Calculated properties

| formula | space group | case | theory | remark | formation energy [eV] |
|---|---|---|---|---|---|
| SiGe | No. 1 | neutral Ge-on-Si antisite (site 6 of 6), 48-atom host supercell, Ge-rich regime | SCAN | doubtful: it includes the strain energy of another functional's geometry | 0.04 |